Simulation summary

Crystal  Case  Functional  Remark  Result
amorphous InGaZnO4 of low density (4.75 g/cm³)  O atom (bonded to 2 In and 1 Ga; 3.19 Å from the defect) at an O vacancy (charge 0; the missing O was bonded to 3 In and 1 Ga; nearest metals In at 1.6 Å, In at 2.2 Å, In at 2.5 Å, Ga at 2.6 Å and Zn at 3.4 Å)  HSE06 on r2SCAN geometries  such values missed their lab check; a learned potential made the glass  oxygen-17 quadrupolar coupling C_Q 4.98 MHz
(101) surface of α-cristobalite SiO2 with 4.9 Q³ silanols/nm²  band of the rock of SiH2 bonded to two O (mixed with the bend of OH bonded to Si; one mode per cell) at the reacting site after the step O-SiH3* + H2O → O-SiH2(OH)* + H2 (earlier: SiH3(NiPr2) binds at O-H and loses NiPr2 as HNiPr2), cell covering 1.6 square nanometres  r2SCAN+rVV10  not checked against measurements; the product may have lower forms  infrared band strength per cell for out-of-plane polarisation 0.0 km/mol